Calculated properties

P segregated at the Σ9 (221)[1-10] symmetric tilt grain boundary in fcc Cu, solute coverage of one atom per 0.77 nm²; DFT (PBEsol) (remark: the same calculation in r2SCAN missed its lab check); segregation energy from a substitutional site in bulk Cu (negative if bound) (most stable site): -0.58 eV